Task: estimate the r2SCAN with HSE06's shift result for melt-quenched amorphous B–C–N–H (38 at.% B, 31 at.% C, 20 at.% N and 11 at.% H, ρ = 3.148 g/cm³) (remark: a learned potential made the glass; this method failed a lab check: refractive index).
Answer: refractive index n at λ = 633 nm 2.837

Task: estimate the r2SCAN with HSE06's shift result for melt-quenched amorphous In₀.₉₁Mg₀.₀₉O₁.₄₅₅ (remark: a learned potential made the glass).
Answer: refractive index n at λ = 633 nm 2.132

Task: estimate the r2SCAN with HSE06's shift result for melt-quenched amorphous Si–C–H (29 at.% Si, 38 at.% C and 33 at.% H, ρ = 2.379 g/cm³) (remark: a learned potential made the glass; this method failed a lab check: refractive index).
Answer: refractive index n at λ = 633 nm 2.340

Q: What does r2SCAN with HSE06's shift give for amorphous Zn66Hf17Sn17 oxide (remark: a learned potential made the glass)?
A: The refractive index n at λ = 633 nm is 2.051.

Q: What does r2SCAN with HSE06's shift give for melt-quenched amorphous Si₀.₉₅N₀.₀₅ (ρ = 2.344 g/cm³) (remark: a learned potential made the glass; this method failed a lab check: refractive index)?
A: The refractive index n at λ = 633 nm is 4.274.

Q: What does r2SCAN with HSE06's shift give for amorphous In62Ge18Sn13Zn7 oxide (remark: a learned potential made the glass)?
A: The refractive index n at λ = 633 nm is 2.053.

Q: What does r2SCAN with HSE06's shift give for amorphous Si58H42 at 1.923 g/cm³ (remark: a learned potential made the glass; this method failed a lab check: refractive index)?
A: The refractive index n at λ = 633 nm is 3.154.

Task: estimate the r2SCAN with HSE06's shift result for melt-quenched amorphous Si₀.₇₂N₀.₂₈ (ρ = 2.661 g/cm³) (remark: a learned potential made the glass; this method failed a lab check: refractive index).
Answer: refractive index n at λ = 633 nm 3.621

Q: What does r2SCAN with HSE06's shift give for amorphous Sn70In24Ga6 oxide (remark: a learned potential made the glass)?
A: The refractive index n at λ = 633 nm is 2.087.

Q: What does r2SCAN with HSE06's shift give for melt-quenched amorphous Zn₀.₄₈In₀.₃₉Sn₀.₁₃O₁.₃₂₅ (remark: a learned potential made the glass)?
A: The refractive index n at λ = 633 nm is 2.144.

Task: estimate the r2SCAN with HSE06's shift result for melt-quenched amorphous Sn₀.₃₉Zn₀.₃₆Ga₀.₂₅O₁.₅₁₅ (remark: a learned potential made the glass).
Answer: refractive index n at λ = 633 nm 2.022

Task: estimate the r2SCAN with HSE06's shift result for melt-quenched amorphous In₀.₈₆Sn₀.₁₄O₁.₅₇ (remark: a learned potential made the glass).
Answer: refractive index n at λ = 633 nm 2.163